Computed values

With Meep, on r²SCAN with the gap of HSE06, we obtain for AgSnF6 in P-1 a wire-grid extinction ratio (ER) at λ = 365 nm of 0.7 dB and a wire-grid polarizer transmittance at 365 nm of 90 %.
With Meep, on r²SCAN, we obtain for Co in Fm-3m a wire-grid extinction ratio (ER) at λ = 365 nm of 32.8 dB and a wire-grid polarizer transmittance at 365 nm of 69 %.
Calculations on MgZr2 in R-3m with Meep, on r²SCAN yield a wire-grid extinction ratio (ER) at λ = 365 nm of 28.7 dB and a wire-grid polarizer transmittance at 365 nm of 70 %.
Calculations on Ti3Ge in I-4 with Meep, on r²SCAN yield a wire-grid extinction ratio (ER) at λ = 365 nm of 30.5 dB and a wire-grid polarizer transmittance at 365 nm of 65 %.
Calculations on TaRu2 in I4/mmm with Meep, on r²SCAN+rVV10 yield a wire-grid extinction ratio (ER) at λ = 365 nm of 39.9 dB and a wire-grid polarizer transmittance at 365 nm of 68 %.
With Meep, on PBEsol, we obtain for Nd2Rh3Al9 in Cmcm (gap: HSE06, wavelength: 365, period: 100, width: 30, height: 150) a wire-grid extinction ratio (ER) at λ = 365 nm of 35.6 dB and a wire-grid polarizer transmittance at 365 nm of 65 %.
With Meep, on r²SCAN, we obtain for Mn2FeB2 in P4/mbm a wire-grid extinction ratio (ER) at λ = 365 nm of 28.6 dB and a wire-grid polarizer transmittance at 365 nm of 66 %.
Calculations on ZnAl2 in P-3m1 with Meep, on r²SCAN+D4 yield a wire-grid extinction ratio (ER) at λ = 365 nm of 31.3 dB and a wire-grid polarizer transmittance at 365 nm of 87 %.
With Meep, on r²SCAN, we obtain for FeCo3Al2 in P4/mmm a wire-grid extinction ratio (ER) at λ = 365 nm of 26.4 dB and a wire-grid polarizer transmittance at 365 nm of 66 %.
Calculations on Sc3Pd4 in R-3 with Meep, on r²SCAN yield a wire-grid extinction ratio (ER) at λ = 365 nm of 27.8 dB and a wire-grid polarizer transmittance at 365 nm of 65 %.
With Meep, on r²SCAN, we obtain for L10 PtCd a wire-grid extinction ratio (ER) at λ = 365 nm of 22.1 dB and a wire-grid polarizer transmittance at 365 nm of 65 %.
With Meep, on r²SCAN, we obtain for Re2N in P6_3/mmc a wire-grid extinction ratio (ER) at λ = 365 nm of 58.3 dB and a wire-grid polarizer transmittance at 365 nm of 59 %.